| Compound | System | Method | Remark | Result |
|---|---|---|---|---|
| surface dissociation step CH2CH* + * → CH2C* + H* on Al/Ni-terminated NiAl(110) | - | r2SCAN+rVV10//rev-vdW-DF2 | not checked against measurements | reaction energy (each species adsorbed separately) -0.11 eV |
| wurtzite ZnO with uncompensated vacancies on 6.25% of the O sites | stress-free, Zn48O45 cell | PBEsol | not checked against measurements | static permittivity perpendicular to c (at fixed strain) 10.44; static permittivity along c (at fixed strain) 11.27 |
| an O vacancy near the interface of amorphous Al2O3 on amorphous InGaZn4O7 | 5.2 Å into the amorphous Al2O3 from interface 1, at a site bonded to 3 Al | HSE06 | one site in one model; one charge is only metastable; a nearby site is lower; a lower state of another sort isn't counted; includes a wider rearrangement of the stack; not converged with the cell's size; a lower structure may be missing; this method missed its lab check | transition level above valence band of amorphous InGaZn4O7 (+2/0) 3.90 eV; transition level below conduction band of amorphous InGaZn4O7 (+2/0) -1.43 eV; transition level above valence band of amorphous Al2O3 (+2/0) 4.05 eV; transition level below conduction band of amorphous Al2O3 (+2/0) 1.39 eV |
| the gas-phase dissociation HfH(vinyl)3⁺ (rearranged) → Hf(vinyl)3⁺ + H | - | ωB97M-V//ωB97X-D3(BJ) | not checked against measurements | dissociation energy at 0 K 2.43 eV |
| interstitial H defect in the near-interface region of a HfO2/SiO2/Si0.75Ge0.25(001) stack with the Si0.75Ge0.25 strained to match Si | 0.4 Å into the Si0.75Ge0.25 from interface 4, the lower (001) face of Si0.75Ge0.25 against SiO2, bonded to 2 Si at charge +1, bonded to 1 Si at charge -1, Fermi level at the VBM of Si0.75Ge0.25, against H2 molecules | HISS | one site in one model; not checked against measurements | formation energy (charge +1) 0.43 eV; formation energy (charge 0) 1.35 eV; formation energy (charge -1) 1.74 eV |
| an O vacancy holding one H in amorphous In-Ga-Zn oxide (In:Ga:Zn = 3:1:2) | charge +1, with H bonded to Zn at 1.71 Å, In at 2.07 Å, and 2.64 Å from the nearest O | r2SCAN | a learned potential made the glass; this method's wavenumbers just missed their lab check | highest harmonic wavenumber of H 1286 cm-1; Bader charge of H -0.48 e |
| electron-impact dissociative attachment of SiH2BrI gas forming SiH2Br and I⁻ | - | CCSD(T)//ωB97X-D3(BJ) | not checked against measurements | thermochemical threshold energy at 0 K 0.14 eV |
| dangling bond on a Ga atom back-bonded to two As and one O, near the interface between Al2O3 and In0.5Ga0.5As(001) terminated by cations | 0.5 Å into the In0.5Ga0.5As from interface 2, the lower cation-terminated (001) face of In0.5Ga0.5As against Al2O3, total charge 0, reaction: Ga• + HCl → Ga-Cl + H | RPBE | one path at one site in one model; the dangling bond's spin starts on another atom; the released atom ends up bonded, not free; the products have a lower arrangement; not checked against measurements | reverse barrier 0.97 eV; reaction energy (final less initial state) -0.88 eV |